Task: estimate the hybrid DFT (HSE06) result for In2GaNAs2 (Imm2).
Answer: calculated bandgap 0.00 eV

Task: estimate the DFT (PBE) result for ScHfCo2 (Pm-3m) (remark: doubtful).
Answer: net magnetic moment μ 0.30 Bohr magnetons per atom